First-principles data

Cu2CoI4 (space group I-42m) by r²SCAN (remark: doubtful) -> mean electron mass 2.22 m_e
monoclinic Pt<sub>3</sub>GeSi<sub>2</sub> (space group Cm) by r²SCAN -> energy of formation -0.39 eV/atom